tungsten dinitride (space group P-6m2) was studied in r2SCAN, where its net magnetic moment equals 0.0 μB/atom.